Simulation summary

* Mg5Rh4Pt (P4/mmm), (110) surface, 8.7 Å film: OFR2 (remark: doubtful: it includes the strain energy of another functional's geometry) surface energy 1.7 J m⁻²
* monoclinic AgMoZr6(100) slab (C2/m, monoclinic), 7.0 Å film: PET-OMat-S (machine-learned potential) surface energy 1.4 J m⁻²